Computed values

barium vanadium sulfide(110) surface [C222₁], 11.4 Å thick layer / HSE06 (remark: doubtful: the result may have an error that comes from the set-up or the analysis) / VBM depth below vacuum: 4.81 eV
Zn₃CdSe₂Te₂(11-20) surface [P3m1], 10.5 Å thick layer / PBEsol / VBM depth below vacuum: 5.29 eV
AgSbS2 [P4mm], (100) surface, 5.5 Å film / r2SCAN / VBM depth below vacuum: 5.41 eV
InBiF₆(11-20) surface [R-3], 11.7 Å thick layer / HSE06 / VBM depth below vacuum: 9.54 eV
In₂SeS, atomically thin sheet / HISS / VBM depth below vacuum: 6.94 eV
H₃OBr, neutral Br-site vacancy (V_Br) in a sheet, 35-site supercell / r2SCAN (remark: doubtful) / VBM depth below vacuum: 4.59 eV
InCaBr₃, (010)-oriented film, thickness ≈ 14 Å, Ag substituted for the outermost In / r2SCAN / VBM depth below vacuum: 6.34 eV
MgBa₂B₂S₆(100) surface [C2/m], 14.9 Å thick layer / PBEsol / VBM depth below vacuum: 4.24 eV
LuFrSe₂(11-20) surface [R-3m], 10.3 Å thick layer / HSE06 / VBM depth below vacuum: 4.37 eV
Al2Si2P3Br3 [P31m], sheet, 2 layers / LDA (remark: doubtful) / VBM depth below vacuum: 6.37 eV
cadmium oxide(10-10) surface [P6₃/m], 12.3 Å thick layer / r2SCAN / VBM depth below vacuum: 5.72 eV
avogadrite (potassium fluoroborate), (100)-oriented surface, 13.0 Å thick layer / PBEsol / VBM depth below vacuum: 8.01 eV
Bi₂AgSe₃Cl(010) surface [P2₁/m], 10.2 Å thick layer / HSE06 / VBM depth below vacuum: 5.58 eV
AgMgP(110) surface [F-43m], 10.7 Å thick layer / TASK / VBM depth below vacuum: 3.96 eV
SnSr₂, (001)-oriented film, roughly 10 angstroms thick / HISS / VBM depth below vacuum: 2.66 eV
HgCdOSe(100) surface [Pca2₁], 13.4 Å thick layer / HSE06 / VBM depth below vacuum: 5.86 eV